Calculated properties

Compound	System	Theory	Height gain of the MoCl2 after 190.78 fs [Å]	Height gain of the MoCl2 after 257.76 fs [Å]
molybdenum (110) (clean starting surface, added chlorine coverage 7.2 nm⁻²)	recoil ejection of MoCl2 from the surface, kick along the outward normal to the group MoCl2 as a whole with ligands that it shared with its neighbours, which has 10 Mo-Mo and 4 Cl-Mo bonds to the surface and whose Mo lies 1.90 Å below the highest atom, 0.84 nm² cell at 0 K, one trajectory after a recoil of 9.827 eV	r²SCAN molecular dynamics	3.50	4.03